Simulation summary

When orthorhombic BaMgAg (Pnma, no. 62) is calculated with WC, the electronic density of states near the Fermi level (within about 0.4 eV) is 0.683 states/eV per atom. When a neutral Hf vacancy in HfFePtAl (F-43m) (32-atom cell) is calculated with hybrid DFT (HSE06), the electronic density of states near the Fermi level (within about 0.4 eV) is 0.378 states/eV per atom, the spin polarisation near the Fermi level is 6.17 %, the total magnetic moment per cell is 14.27 Bohr magnetons and the maximum site-projected spin moment is 2.781 Bohr magnetons. We ran hybrid DFT (HSE06) on tetragonal Sr2RhPt3Si4 (P-4m2, no. 115) and found that its electronic density of states near the Fermi level (within about 0.4 eV) is 0.364 states/eV per atom. When cubic V6RuPd (Pm-3, no. 200) is calculated with BEEF-vdW, the electronic density of states near the Fermi level (within about 0.4 eV) is 1.010 states/eV per atom. We ran DFT (r2SCAN) on Li8TaO6 (R-3) and found that its electronic density of states near the Fermi level (within about 0.4 eV) is 0.343 states/eV per atom. We ran DFT (r2SCAN) on a B-on-C substitution (B_C) (site 2 of 8) in rhombohedral Nb3Ti5C8 (R3m, no. 160) (4.17% B) and found that its electronic density of states near the Fermi level (within about 0.4 eV) is 0.249 states/eV per atom. When tetragonal Ru3RhAl4 (I4/mmm, no. 139) is calculated with DFT (PBEsol), the electronic density of states near the Fermi level (within about 0.4 eV) is 0.610 states/eV per atom. When a neutral Ge vacancy (V_Ge) in tetragonal Yb2SnGe2 (P4/mbm, no. 127) (30-atom cell) is calculated with DFT (r2SCAN) (remark: doubtful: the average over energy may be far from the value at the Fermi level itself, and can even change the other way), the electronic density of states near the Fermi level (within about 0.4 eV) is 4.331 states/eV per atom. We ran DFT (r2SCAN) on CoNiCu3Al5 (P4mm) and found that its electronic density of states near the Fermi level (within about 0.4 eV) is 0.202 states/eV per atom, its spin polarisation near the Fermi level is 8.95 % and its maximum site-projected spin moment is 0.859 Bohr magnetons. When a Sc-on-Ta substitution (Sc_Ta) in monoclinic ZrTaIr2Si2 (P21/m, no. 11) (1 in 4) is calculated with DFT (r2SCAN), the electronic density of states near the Fermi level (within about 0.4 eV) is 0.456 states/eV per atom. We ran DFT (r2SCAN) on neutral interstitial C (C_i) in monoclinic NbW2Mo8 (C2/m, no. 12) (33-atom cell) and found that its electronic density of states near the Fermi level (within about 0.4 eV) is 0.549 states/eV per atom. When a neutral Ga-on-La antisite defect (Ga_La) (6-fold site) in tetragonal La5Ga2Sn (I4/mcm, no. 140) (32-atom cell) is calculated with SG4, the electronic density of states near the Fermi level (within about 0.4 eV) is 0.997 states/eV per atom.